Computed values

formula	symmetry	theory	energy loss at the strongest EEL peak by time-dependent density functional theory [eV]
MoRe2B4C	No. 156	time-dependent LDA	27.7
RbEuS4	No. 125	time-dependent LDA	20.3
Fe2B3	No. 194	time-dependent LDA	27.2
ReTcB4	No. 187	time-dependent LDA	27.4
W2ReB2C2	No. 186	time-dependent r2SCAN	27.9
osmium monoboride (OsB)	No. 187	time-dependent LDA	30.0
K3SrSn	Cmcm	time-dependent LDA	7.4
BaBe2Cl6	P-1	time-dependent LDA	23.2
rubidium trisulfide (Rb2S3)	No. 36	time-dependent LDA	22.5
Li2BaMg2Si2	No. 166	time-dependent r2SCAN	12.0
TiRu3B	No. 221	time-dependent r2SCAN	25.7
Tc3C	No. 166	time-dependent LDA	28.6
Re3BeAlSi4	No. 5	time-dependent LDA	22.5
EuTh2B6C3	No. 166	time-dependent LDA	31.8
RaHCl	P4/nmm	time-dependent LDA	23.0
Ru3Os9B14H2	No. 156	time-dependent r2SCAN	28.9
RaSeCl6	R-3m	time-dependent LDA	22.9
fluorite-type platinum dialuminide	-	time-dependent r2SCAN	18.6
TcRhSi2	No. 225	time-dependent LDA	24.0
TlSCl7	No. 143	time-dependent LDA	19.8
KP3S2	No. 11	time-dependent LDA	17.7
LiMo2B6	No. 191	time-dependent r2SCAN	24.4
CsGdS4	P4/nbm	time-dependent LDA	20.6
molybdenum monocarbide (MoC)	No. 109	time-dependent LDA	27.4